Simulation summary

subsurface interstitial F under the Si-terminated hexagonal MoSi$_2$(10$\bar{1}$1) surface, most favorable subsurface site in the 2.15–4.3 Å depth range for the most weakly adsorbed atom at a coverage of 9.8 F atoms per nm² (7 per supercell), the rest left on the surface / RPBE on rescaled rev-vdW-DF2 geometries (remark: the same calculation in rev-vdW-DF2 missed its lab check on pure metals; metastable, as a structure with a displaced host atom lies lower; reference state: metastable, as a structure with a displaced host atom lies lower) / energy with respect to surface-adsorbed F: 4.54 eV